BEEF-vdW on rev-vdW-DF2 geometries predicts that an ordered monolayer of the thiol C12H10S (R-SH → RS* + H*, R = biphenyl-4-yl, H* on a surface anion) on bare Cu2O(111) (remark: this kind of calculation missed its lab check; a non-stoichiometric surface may be more stable; at one density or more, the molecules pull a cation off the surface, and may etch it; at one density or more, includes a rearrangement of the surface) has a packing density with the lower energy per molecule (3.23 vs. 4.84) of 3.23 molecules/nm².

HSE06-D3(BJ)//r2SCAN+rVV10 gives the etch step (*O)3SiF + CHF3(g) → (*O)2SiF2 + *OCHF2 (CHF3 breaking the Si-O back bond) on α-cristobalite SiO$_{2}$(101) with a surface F concentration of 4.9 × 10¹⁴ atoms/cm² (1.63 nm² cell) (remark: r2SCAN+rVV10 missed its lab check on barriers) an E(TS) − E(adsorbed reactants) of 3.05 eV, a ΔE‡ measured from the separated reactants of 2.88 eV, a reverse barrier of 2.25 eV and an overall energy barrier (largest rise from any state to a later one) of 3.05 eV.

DD-r2SCAN predicts that an aluminum-for-silicon substitution in 4H-SiC (on the hexagonal site of Si, net spin 1 μB at charge 0 and 0 μB at charge -1) (remark: from an extrapolated curve; such barriers missed their lab check, and real ones can be far lower) has a classical h⁺ capture barrier (CCD curve crossing, q$_{initial}$ = -1) of 0.03 eV and a Marcus-theory energy barrier to hole capture, initial charge -1 of 0.00 eV.

ωB97M-V//ωB97X-D3(BJ) gives the gas-phase oxygen transfer PtCl2(CO) + N2O → PtOCl2(CO) + N2 (remark: this method missed its lab check on activation energies; strong spin-orbit coupling is left out) an enthalpy of the transition state at 298 K relative to the separated reactants for step 2 of 2 on the triplet pathway of 179.1 kJ mol⁻¹.

r2SCAN+rVV10 on rescaled r2SCAN geometries gives B migration by the interstitial mechanism in Pt [Fm-3m] (remark: the same calculation in r2SCAN missed its lab check on diffusivities; run without spin, though r2SCAN would give the crystal moments) a migration barrier for 3D diffusion without ZPE correction of 1.25 eV and a ZPE-corrected 3D migration barrier (ZPE from r2SCAN) of 1.24 eV.

r2SCAN + harmonic transition-state theory predicts that O vacancy near the amorphous SiO$_{2}$/amorphous InGaZnO$_{4}$ interface (3.3 Å into the amorphous InGaZnO4 from interface 1, total charge +2, reaction: H in the O vacancy + H on a nearby anion → the vacancy + H2) (remark: one path at one site in one model; only H's modes are counted; no tunnelling; not checked against measurements) has a ratio of forward rate constants for H and D, k$_{f}$(H)/k$_{f}$(D), at 125 °C of 2.4, a ratio of forward rate constants for H and D, k$_{f}$(H)/k$_{f}$(D), at 400 °C of 1.8, a hydrogen/deuterium rate ratio of the back reaction at 125 °C of 2.6 and a hydrogen/deuterium rate ratio of the back reaction at 400 °C of 2.2.

r²SCAN gives a missing aluminum atom in AlN (in its lowest form at each charge) (remark: not checked against measurements) a minimum eigenvalue of the elastic dipole tensor P(q = -3), electron chemical potential at the VBM (positive for a defect that expands the host) of -13.6 eV, an intermediate principal value of the elastic dipole tensor (positive = expansive) for charge state -3, Fermi level at the VBM of 22.0 eV and a P$_{max}$(q = -3, E$_{F}$ = E$_{VBM}$), largest eigenvalue of the elastic dipole tensor (positive = expansion) of 22.0 eV.

ωB97M-V/C-PCM//B3LYP-D4 gives the aqueous cleavage of the Si-N bond of Si(OH)3-N(SiH3)2 (a cluster model of silicon nitride) by HF2⁻ (3 further explicit waters, etchant at 1 mol/L, associative path) (remark: this method missed its lab check) a free energy of the product complex with respect to the isolated reactants at 25 °C of -27.5 kJ mol⁻¹.

PBEsol ΔSCF on r2SCAN+rVV10 geometries predicts that a Cl atom (bonded to Si of the surface) of reacted Si2Cl6 (split into Cl5Si2 (on Si) and Cl (on Si)) on bare Si(100) in the p(2×2) buckled-dimer reconstruction (coverage 0.85 per nm²) (remark: not checked against measurements; other products may be lower) has a Cl 2p3/2 XPS chemical shift referenced to the Cl atom bonded to Si in the free Si$_{2}$Cl$_{6}$ molecule of -2.47 eV.

ωB97M-V//r2SCAN+rVV10 predicts that ZrCl$_{4}$ adsorbed on the hydroxylated ($\bar{1}$11) surface of monoclinic HfO$_{2}$ carrying 2.3 terminal OH, 2.3 bridging OH and 2.3 H$_{2}$O per nm² (coverage 0.76 per nm², intact) (remark: not checked against measurements; a bond of the surface opens) has an adsorbate binding energy E$_{b}$ (more negative = stronger binding) of -2.99 eV.

r2SCAN-D4//ωB97X-D3(BJ) predicts that the gas-phase dissociative electron attachment e⁻ + i-C3F7CN → (CF3)2CCN + F⁻ (parent molecule: heptafluoroisobutyronitrile) (remark: not checked against measurements) has a thermodynamic threshold (T = 0 K) of 0.61 eV.

RPBE//rev-vdW-DF2 gives the reaction H2O* + O* → 2 OH* on Co/Si-terminated CoSi(100) (remark: not checked against measurements) a reaction energy relative to isolated adsorbed species, without coadsorbate interactions of -0.73 eV.

rev-vdW-DF2 predicts that the reaction Rh(acac)(CO)2* → Rh(acac)(CO)* + CO* on Rh(211) (acac: acetylacetonate) (remark: this method puts whole depositions too far uphill) has a reaction energy relative to isolated adsorbed species, without coadsorbate interactions of -0.26 eV.

PBE0-D3(BJ)//ωB97X-D3(BJ) gives the gas-phase oxygen transfer CrO2Cl2 + CO → CrOCl2 + CO2 (remark: the same calculation in ωB97M-V missed its lab check on activation energies; spin-contaminated) a singlet TS enthalpy relative to isolated reactants (T = 298 K) of 62.7 kJ mol⁻¹.

rev-vdW-DF2 gives the reaction CH2NH2* → CH2* + NH2* on Si-terminated NbSi2(10-12) (remark: this method missed its lab check) a forward barrier E$_{a}$,fwd, referenced to the adsorbed reactant of 1.29 eV.

ωB97X-D3(BJ) predicts that the ligand redistribution NbCl$_{5}$(g) + Al(CH$_{3}$)$_{3}$(g) → Nb(CH$_{3}$)Cl$_{4}$(g) + Al(CH$_{3}$)$_{2}$Cl(g) has a distance between the Nb and Cl atoms of the reacting bond in the first reactant of 2.30 Å, a MBO(Nb–Cl) for the reacting bond in the first reactant of 1.13, a Hirshfeld charge q_Nb in reactant 1 of 0.74 e, a second reactant's reacting Al–C bond length of 1.96 Å, a MBO(Al–C) for the reacting bond in the second reactant of 1.05 and an Al Hirshfeld charge (reactant 2) of 0.59 e.

PBE0-D3(BJ) gives the gas-phase reaction TiCl4(C2H4) → TiCl4 + C2H4 (remark: a ligand is only loosely held) a r$_{min}$(Ti–C), leaving ligand, reactant of 3.926 Å, a longest Ti-C(leaving ligand) distance in the reactant geometry of 3.931 Å, a total Mayer-Wiberg bond order to the leaving ligand of 0.00, a total Bader charge of the departing ligand in the reactant complex of 0.01 e and a ΔE$_{elec}$ for dissociation into unrelaxed fragments of 13 kJ mol⁻¹.

harmonic transition-state theory on r2SCAN+rVV10//rev-vdW-DF2 predicts that bond cleavage in CH$_{3}$C(CH$_{2}$)CH$_{3}$* yielding CH$_{3}$C(CH$_{2}$)CH$_{2}$* + H* on ε-TaN(10$\bar{1}$1) terminated by N atoms (remark: the same calculation in rev-vdW-DF2 missed its lab check on barriers) has a decadic logarithm of the forward rate coefficient in s⁻¹ at 200 °C of 6.7, a decadic logarithm of the forward rate coefficient in s⁻¹ at 300 °C of 7.8, a decadic logarithm of the forward rate coefficient in s⁻¹ at 400 °C of 8.6, a 300 °C reverse rate constant per site at unit coverages, log10(k/s⁻¹) of 1.8 and a log10 of the reaction probability per gas-surface collision at 300 °C of 0.0.

rev-vdW-DF2 predicts that HCN on the Si/Ti-terminated C54 TiSi$_{2}$(131) surface (a < b < c setting) (remark: this method missed its lab check; the surface itself rearranges) has an adsorption energy ΔE$_{ads}$ (exothermic negative) of -2.09 eV and an energy of formation from CH$_{4}$(g), NH$_{3}$(g) and H$_{2}$(g) of 1.12 eV.

RPBE//rev-vdW-DF2 predicts that Ti(C$_{2}$H$_{4}$)Cl$_{3}$ adsorbed on the Al-terminated Al$_{3}$Ti(110) surface (remark: the same calculation in rev-vdW-DF2 missed its lab check) has a ΔE$_{form}$ (ref. Ti(s), CH$_{4}$(g), HCl(g), H$_{2}$(g)) of -2.20 eV.

HSE gives Ti/C co-substituted wurtzite AlN (4.17% of cation sites Ti, 4.17% of anion sites C) (stress-free, one quasi-random Al46Ti2C2N46 cell) (remark: the same calculation in r2SCAN+rVV10 missed its lab check) a kt² of 7.2 %.

r²SCAN gives an ordered alloy with B on 1 of 16 Ge sites in Ge [Fd$\bar{3}$m] (neutral Ge15B cell of symmetry F-43m, in tension along [111], other stresses relaxed) a true tensile stress σ at ε = 1% of 1.48 GPa, a true tensile stress σ at ε = 2.5% of 3.58 GPa, a true tensile stress σ at ε = 5% of 6.77 GPa, a true tensile stress σ at ε = 7.5% of 9.65 GPa, a true tensile stress σ at ε = 10% of 12.1 GPa and a true tensile stress σ at ε = 12.5% of 13.9 GPa.

LAK on r2SCAN geometries gives an O atom (bonded to 3 Ga; 3.06 Å from the defect) at an O vacancy (charge 0; the missing O was bonded to 3 Ga; nearest metals Ga at 1.4 Å, Ga at 1.6 Å, Ga at 2.3 Å, Zn at 3.2 Å and Ga at 3.3 Å) in amorphous Ga-Zn oxide (Ga:Zn = 2:1) (remark: such values missed their lab check; a learned potential made the glass) a ¹⁷O QCC (C_Q) of 6.11 MHz.

HSE06-D3(BJ)//r2SCAN+rVV10 gives the reaction AlI2* + F* + HI(g) → AlI3* + HF(g) at a top Al atom (originally bonded to 4 F and 2 O) on amorphous AlOF (in a rebuilt form of the surface, 1.39 nm² cell) (remark: not checked against measurements; a state may be metastable; one site of one small amorphous model) a reaction energy ΔE for taking up the ligand of 1.26 eV.

r2SCAN+rVV10 gives ZrO$_{2}$ + 6.25 at.% Ca (cation basis), orthorhombic Pbca, antipolar, with 3.12% of O sites empty to balance the dopant charge (stress-free, one quasi-random Zr30Ca2O62 cell) (remark: not checked against measurements) a calculated E$_{gap}$ (counting any defect levels) of 3.98 eV.

r2SCAN with HSE06 band edges predicts that an interstitial chromium atom in cubic BAs (remark: a lower state may be missing; a further charge may be stable; a charge may not be stable) has a highest thermodynamically stable charge state of 2 e.

LAK on r2SCAN geometries predicts that an O atom (bonded to 2 Ga and 1 Zn; 3.96 Å from the defect) at interstitial H (charge -1; as H on metal; nearest metals In at 1.8 Å, Ga at 2.1 Å, Ga at 2.6 Å, Ga at 2.8 Å and Ga at 2.8 Å) in amorphous InGaZnO4 (cooled at 3 K/ps) (remark: such values missed their lab check; a learned potential made the glass; usually not the lowest form at this charge; includes a lasting rearrangement of the glass) has a ¹⁷O QCC (C_Q) of 4.18 MHz.

r2SCAN+rVV10//rev-vdW-DF2 predicts that the loss of the N(CH$_{3}$)$_{2}$ ligand from adsorbed Al(N(CH$_{3}$)$_{2}$)(Cp) to form surface-bound Al(Cp) and N(CH$_{3}$)$_{2}$ species on Al/Sc-terminated Al$_{3}$Sc(111) (remark: this method puts whole depositions too far uphill) has a reaction energy relative to isolated adsorbed species, without coadsorbate interactions of 0.21 eV.

r²SCAN predicts that a cobalt-for-silicon substitution in ZrSi$_{2}$ [Cmcm] (the 4c Si site whose nearest neighbor is Si at 2.60 Å) (remark: not checked against measurements; it's magnetic in only some functionals) has a relative formation energy of Co (most stable site = 0) under extreme Zr-rich conditions, at which a native defect forms at no energy cost of 0.05 eV, a relative formation energy of Co (most stable site = 0) under extreme Si-rich conditions, at which a native defect forms at no energy cost of 1.87 eV and a formation energy above that of the most favorable Co site, for chemical potentials at the middle of their allowed range of 0.05 eV.

HSE06+rVV10 on r2SCAN+rVV10 geometries predicts that one Ru atom on unsupported perfect graphene (remark: the same calculation in r2SCAN+rVV10 missed its lab check) has an E$_{sheet}$ + E$_{free}$ atom − E$_{sheet}$+atom at the most stable site of 1.36 eV and a saddle-point energy for passing through, measured from the free-atom limit of 7.13 eV.

ωB97M-V//ωB97X-D3(BJ) predicts that the gas-phase dissociation SiBr(NMe2)3⁻ → SiBr(NMe2)2 + NMe2⁻ (remark: not checked against measurements; the ion is at best metastable; a dipole-bound anion wouldn't show in this basis) has a D(0 K) of 3.06 eV.

ωB97X-D3(BJ) gives gaseous CHCl2Br (name: bromodichloromethane) a ZPVE of 0.540 eV, a lowest harmonic wavenumber ν̃_min of 220 cm-1 and a highest harmonic frequency ω$_{max}$ of 3210 cm-1.